Computed values

compound	system	theory	remark	result
AlN (aluminium nitride)	Se on the N site (SeN), charge 0, spin 1/2, about Cs symmetry, nucleus: Al with 3 N at 1.88 to 1.89 Å, 1 Se at 2.36 Å and 2 Al at 2.62 to 2.64 Å, with the most spin	DFT-HSE06	rough, as it's sensitive to the k-mesh	quadrupole coupling eQVzz/h of ²⁷Al 3.73 MHz; field-gradient asymmetry η 0.80
α-aluminum(III) oxide	C–C defect pair (CO–CO), charge 0, spin 1, about C1 symmetry, nucleus: Al with 5 O at 1.86 to 2.02 Å and 1 C at 2.05 Å, 2.95 Å from the atom with the most spin	DD-PBE0 on HSE06 geometries	-	quadrupole coupling eQVzz/h of ²⁷Al -5.09 MHz; net spin on the atom (in its Voronoi cell) 0.081 electrons